DFT results

compound	space group	system	theory	remark	result
Sc₂C (discandium carbide)	P3̄m1, No. 164	vanadium incorporated on the Sc sublattice, 1 in 18	r²SCAN+SOC	-	D(E) averaged from about 0.4 eV below to about 0.4 eV above EF 0.820 states/eV per atom
VCr₃	Cmcm, No. 63	neutral interstitial C atom (Cᵢ), 32-atom cell	DFT (LDA)	-	D(E) averaged from about 0.4 eV below to about 0.4 eV above EF 0.666 states/eV per atom
ZrNi₂Si₂	I4/mmm, No. 139	Sn incorporated on the Ni sublattice (SnNi), 1 in 10	hybrid DFT (HSE06)	-	D(E) averaged from about 0.4 eV below to about 0.4 eV above EF 0.292 states/eV per atom
Y₃FeAl₃Si₂	P6̄2m, No. 189	Ni incorporated on the Si sublattice (NiSi), 1 in 6	hybrid DFT (HSE06)	-	D(E) averaged from about 0.4 eV below to about 0.4 eV above EF 0.332 states/eV per atom
Sc₅In₂Al	I4/mmm, No. 139	neutral vacancy on the Sc sublattice (VSc) (next to 2 Al, 4 In and 6 Sc), 32-atom cell	r²SCAN+SOC	-	D(E) averaged from about 0.4 eV below to about 0.4 eV above EF 1.051 states/eV per atom
Ti₂C (dititanium carbide)	I4₁/amd, No. 141	Ga incorporated on the Ti sublattice (GaTi), 1 in 16	AM05	-	D(E) averaged from about 0.4 eV below to about 0.4 eV above EF 0.561 states/eV per atom
Ti₂Ta₂Co	I4/mmm, No. 139	-	hybrid DFT (HSE06)	-	D(E) averaged from about 0.4 eV below to about 0.4 eV above EF 0.844 states/eV per atom; maximum site-projected spin moment 1.626 μB
Pd₈AuSn₆	R3̄, No. 148	Zn incorporated on the Pd sublattice (ZnPd) (12-fold site), 1 in 16	r²SCAN+SOC	-	D(E) averaged from about 0.4 eV below to about 0.4 eV above EF 0.333 states/eV per atom
Zr4P3S	R-3m	-	DFT (LDA)	-	D(E) averaged from about 0.4 eV below to about 0.4 eV above EF 0.460 states/eV per atom
Au₂Cu	I4/mmm, No. 139	Pd incorporated on the Au sublattice (PdAu), 1 in 18	r²SCAN+rVV10	doubtful: the cells may differ in a second way, such as a distortion that only some of them made, so their differences needn't come from the stated change	D(E) averaged from about 0.4 eV below to about 0.4 eV above EF 0.246 states/eV per atom
LaOs₂GaCuC	P4mm, No. 99	-	HSEsol+SOC	-	D(E) averaged from about 0.4 eV below to about 0.4 eV above EF 0.340 states/eV per atom
La₄As₂SbBi	P2/m, No. 10	Lu incorporated on the La sublattice (LuLa) (next to 3 As, 2 Bi and 1 Sb), 1 in 16	DFT (r2SCAN)	-	D(E) averaged from about 0.4 eV below to about 0.4 eV above EF 0.129 states/eV per atom
GeBi₂Se₄	R3̄m, No. 166	neutral Ge-on-Bi antisite (GeBi), under +0.8% of biaxial strain in the (0001) plane (on the ordered crystal's own axes), 28-atom cell	BEEF-vdW	-	D(E) averaged from about 0.4 eV below to about 0.4 eV above EF 0.421 states/eV per atom
ZrTi₅C₆	P4/mmm, No. 123	-	MGGAC	-	D(E) averaged from about 0.4 eV below to about 0.4 eV above EF 0.127 states/eV per atom
Ta₆NbN₇	Amm2, No. 38	neutral vacancy on the N sublattice (VN) (site 4 of 4), 28-atom cell	DFT (r2SCAN)	-	D(E) averaged from about 0.4 eV below to about 0.4 eV above EF 0.199 states/eV per atom
NbVSi	Pnma, No. 62	-	HSEsol	-	D(E) averaged from about 0.4 eV below to about 0.4 eV above EF 0.315 states/eV per atom